First-principles data

wurtzite AlN (P63mc), O on N's site next to Ti on Al's site, charge 0, spin 1, about Cs symmetry, nucleus: Al with 3 N at 1.85 to 1.88 Å and 1 O at 1.86 Å, 3.18 Å from the atom with the most spin, mean of 2 alike
functional: DD-PBE0 on HSE06 geometries
remark: the isotropic part lacks core polarization
²⁷Al isotropic hyperfine coupling constant: 2.91 MHz
²⁷Al anisotropic hyperfine constant b (A∥ = a + 2b): 0.46 MHz